PBE+U predicts that BaNiAlF₇ (C2/c, No. 15) has a magnetic moment of 0.2 μB per atom.
optB88-vdW gives BeZnSeTe (P3m1, No. 156) a mean atomic volume of 23 Å3/atom.